| Formula | Symmetry | Case | Theory | Density of electronic states g(E) within roughly 0.4 eV on either side of the Fermi level [states/eV per atom] |
|---|---|---|---|---|
| Hf$_{2}$Ta$_{2}$V$_{3}$C$_{7}$ | R-3m, no. 166 | Zr dopant on a Ta site, 25% Zr doping | r2SCAN+SOC | 0.387 |
| TiTaCo2Al4 | Pmm2 | Mo substituting for Ta, 1 in 4 | AM05 | 0.544 |